{"formula": "trigonal SiBiTe3", "sg": "P-31m, no. 162", "xc": "rVV10", "bulk modulus [GPa]": 25}
{"formula": "orthorhombic YSc4O", "sg": "Cmcm, no. 63", "case": "In on the Y site, 1 out of 4", "xc": "r2SCAN", "remark": "doubtful: the cells may differ in a second way, such as a distortion that only some of them made, so their differences needn't come from the stated change", "lattice parameter a [Å]": 5.107, "lattice parameter b [Å]": 15.46, "unit-cell parameter c [Å]": 6.368, "volume change per atom [%]": -0.648}